Formula; Space group; Case; Method; Remark; Result
Zn2ScNO2; Cmc21; -; r²SCAN; -; heat of formation -1.80 eV atom⁻¹
Si₂CN₄; Aea2; +1.2% uniaxial deformation along [100]; r²SCAN+rVV10; -; "strain energy per atom 0.804 meV per atom; applied uniaxial stress (σ > 0 for tension) 1.644 GPa"
Mg4InNbO8; F-43m; -; DFT-LDA; doubtful: it includes the strain energy of another functional's geometry; heat of formation -2.80 eV atom⁻¹
Al₃BNP₃; Cm; -; LAK; doubtful: it includes the strain energy of another functional's geometry; heat of formation -0.49 eV atom⁻¹